Calculated properties

[PBEsol] Co3 La2 Pt6 Rh1 (C2/m, #12) (remark: not the ground state): bulk modulus B = 173 GPa
[r2SCAN] Mo4 Ta3 W2 (P-3m1, #164), neutral Mo monovacancy (next to 4 Ta and 4 W), 36-atom supercell: average outward movement of the atoms coordinating the defect site = -0.051 Å, maximum displacement of a host atom from its unrelaxed position = 0.142 Å
[BEEF-vdW] In2SbTe (P4/mmm): DOS near EF (about ±0.4 eV) = 0.400 states/eV per atom
[r2SCAN] D03 Cu3Al, Cd-on-Al substitution, dopant: Cd, 12.5%: DOS near EF (about ±0.4 eV) = 0.262 states/eV per atom
[LDA] C3 N1 (Cmmm, #65), P-on-C substitution (site 2 of 2), 1/24 substitution: calculated E_gap (HOMO-LUMO) = 0.000 eV
[HSE06] P3 Pd1 Si2 (Imm2, #44), neutral interstitial Si, 30-atom supercell (remark: doubtful: the average over energy may be far from the value at the Fermi level itself, and can even change the other way): DOS near EF (about ±0.4 eV) = 0.110 states/eV per atom
[PET-OMAD-S (machine-learned potential)] Al1 Au1 S2 (P2/c, #13), (110) facet, 6.3 Å thin film: E_surf = 0.5 J m⁻²
[mBEEF] Cu3 Rh3 S8 (R-3m, #166), neutral Rh on the Cu site (4-fold site), pure-element reservoirs, 28-atom supercell (remark: doubtful: it includes the strain energy of another functional's geometry): formation energy E_f = -0.2 eV
[HSE06] ordered Cd0.2Hg0.4Zn0.4Se (R3m, #160): calculated electronic band gap = 0.8 eV
[HSE06] Bi1 In1 Ni1 (F-43m, #216): calculated electronic band gap = 0.0 eV
[N12] Co1 P2 W1 (P63/mmc, #194), (11-20) facet, 6.5 Å thin film: E_surf = 2.6 J m⁻²
[PBEsol] K5CoSeO2 (P4/mmm), neutral Se vacancy, 36-atom cell, from the pure elements: formation energy E_f = 4.0 eV
[PBEsol] Ti3Sn (Cmcm), (110) surface, 15.0 Å film (remark: doubtful: this method may have relaxed the cell to another structure than the given one): vacuum work function = 4.4 eV
[r2SCAN+SOC] Y3Se2 (P-3m1), Te substituting for Se, 1 in 14 (remark: doubtful: it includes the strain energy of another functional's geometry): substitution energy = 1.2 eV
[r2SCAN] Cr1 Na1 Se2 (P-3m1, #164), neutral Se monovacancy, 36-atom supercell: total spin magnetic moment of the cell = 29 Bohr magnetons, largest single-site spin moment (m_max) = 3.457 Bohr magnetons
[PET-OMAD-S (machine-learned potential)] Cd1 La1 Pd1 (P31m, #157), Au-on-Pd substitution (next to 3 Cd and 6 La), 1/9 substitution: substitution energy = 0.1 eV
[HSE06] B1 Nb2 Ru6 (Fm-3m, #225), (111) facet, 18.2 Å thin film: vacuum work function = 4.7 eV
[vdW-DF3-opt1] O6 Pd2 Se1 Te1 (Cm, #8): V/N = 14 A^3/atom
[HSE06] Ca5 Ga2 Mg1 (Fmmm, #69), neutral Ga monovacancy, 32-atom supercell: DOS near EF (about ±0.4 eV) = 0.683 states/eV per atom
[r2SCAN] Ti2NbSn (Ama2): V/N = 18 A^3/atom
[HSE06] B1 Mo4 Si1 (P4/mcc, #124), (101) facet, 7.4 Å thin film: vacuum work function = 4.3 eV
[PBEsol] Al1 La2 Si2 (P4/mbm, #127), neutral La monovacancy, 30-atom supercell: DOS near EF (about ±0.4 eV) = 0.435 states/eV per atom
[HSE12s] Se10 Sn1 Zr4 (C2/m, #12), free-standing 2D crystal, layer count 2: ionization potential = 6.4 eV
[LDA] Mo1 P2 (Cmc21, #36), (100) facet, 7.8 Å thin film: vacuum work function = 4.4 eV
[r2SCAN+SOC] ordered SrMg0.5Zn0.5 (P4/mmm, #123), (110) facet, 5.5 Å thin film: vacuum work function = 2.6 eV
[HSE12s] ordered Zr0.5Ti1.5Ta3Si4 (P1, #1): DOS near EF (about ±0.4 eV) = 0.310 states/eV per atom, energy relative to the composition-weighted average of Ti2Ta3Si4 and Zr2Ta3Si4 in their P21/c forms = 3.134 meV/atom
[PBEsol+DMFT] Tl2MnSnCl6 (R-3), (11-20) surface, 11.1 Å film (remark: not the ground state): largest long-lived d-shell local moment in the paramagnetic state = 4.849 Bohr magnetons, maximum instantaneous local moment of a d shell = 4.865 Bohr magnetons
[r2SCAN] Sc8SnGe3N2 (Amm2): formation enthalpy = -1.2 eV/atom
[r2SCAN] Ir1 Sc1 Ti1, (001)-oriented film, approximately 8 Å thick, indexed in the ordered unit cell, with Y on the outermost Sc sites: DOS near EF (about ±0.2 eV) = 0.885 states/eV per atom, spin polarisation near the Fermi level = 6.39 %, largest single-site spin moment (m_max) = 0.452 Bohr magnetons
[HSE06] TiAlNb2C4 (P-1), neutral Al-on-Nb antisite, 32-atom cell, from the pure elements (remark: doubtful: it includes the strain energy of another functional's geometry): formation energy E_f = 2.6 eV
[evGW0@r2SCAN] ordered HgGe0.5Si0.5P2 (I-4, #82): calculated electronic band gap = 1.5 eV
[HSE06] Ag3Cu (P4/mmm): calculated electronic band gap = 0.0 eV